DFT results

formula; case; functional; remark; result
gaseous Fe(O2CH); name: (formato)iron; PBE0-D3(BJ)//ωB97X-D3(BJ); not checked against measurements; anion vertical detachment energy 1.31 eV
surface decomposition of SiHI* to SiH* + I* on the Si termination of TaSi2(10-12); -; r2SCAN+rVV10//rev-vdW-DF2; "not checked against measurements; the surface itself rearranges"; reaction energy (each species adsorbed separately) -0.65 eV